Computed values

Within r²SCAN, BiAuO2 [Cmcm] (remark: without LO-TO splitting) is found to have a highest phonon wavenumber at q = 0 (without LO–TO splitting) of 666 cm⁻¹.
In2BiTe [I41/amd] was studied in r2SCAN+rVV10, where its degree of elongation of the equilibrium particle shape equals 1, its Wulff shape flatness equals 1.06, its weighted surface energy of the Wulff shape equals 0.46 J/m^2, its formation energy ΔE_f for a 5 nm crystallite equals -0.097 eV/atom, its particle sphericity from the Wulff construction equals 0.90 and its contribution of {001} to the surface area of the equilibrium crystal shape (ECS) equals 28.9 %.
triclinic Ga10Ge2O19 [No. 1] was studied in HSE06, where its computed direct band gap equals 3.81 eV.
ErRhIn [P-62m] was studied in r²SCAN, where its E_form equals -0.85 eV/atom.
trigonal LiAgTiF6 [No. 163] was studied in DD-r2SCANH with spin-orbit coupling, where its computed band-gap energy equals 6.43 eV.
Within the study of adsorption in HSE06 (starting from r2SCAN's structures), a (0001)-oriented 1T-ZrS2 surface [No. 164] (slab: large) is found to have a hybrid-DFT (HSE06) adsorption energy for *N of 1.83 eV.
Within r²SCAN, triclinic YBi15Nb16O64 [No. 1] is found to have a net spin moment of 0.00 μ_B/atom.
Within r²SCAN, tetragonal Pd17In4Se4 [No. 87] is found to have an E_form of -0.43 eV/atom.
Within r²SCAN, orthorhombic Ba4Cu2Sc2O9 [No. 47] is found to have an E_form of -2.69 eV/atom.
The H interstitial (H_i) in rhombohedral HgCdTeS [No. 160] was studied in a hydrogen-like model (on r2SCAN+rVV10's band mass) (remark: a hydrogen-like estimate), where its energy separation between the deepest defect level and the nearest band edge equals 0.01 eV and its depth of the donor charge transition level from the CBM equals 0.01 eV.
Within r2SCAN+rVV10, monoclinic ZnAlSiSb3 [No. 8] is found to have a net spin moment of 0.00 μ_B/atom.
Within r²SCAN, tetragonal FeCoSn4 [No. 97] is found to have a shear modulus G of 53 GPa and a Young's modulus of 131 GPa.
Within r2SCAN+rVV10, rhombohedral ZnGeBiAs [No. 160] is found to have an E_form of -0.03 eV/atom.
The Zn interstitial (Zn_i) in hexagonal SrLaNi8B2 [No. 191] was studied in r²SCAN (remark: with one Ni atom pushed out of its site, with the framework broken), where its interstitial zinc binding energy equals -0.82 eV.
a (3 0 1)-oriented tetragonal Pd8Te surface [No. 139] was studied in r²SCAN, where its work function Φ equals 5.01 eV.
Within r2SCAN+U+rVV10, trigonal InCrTeO6 [No. 150] is found to have a volume of 11.3 A^3/atom.